DFT results

CoAg6Sn (Pmmn) was studied in r²SCAN, where its computed band gap Eg equals 0.0 eV.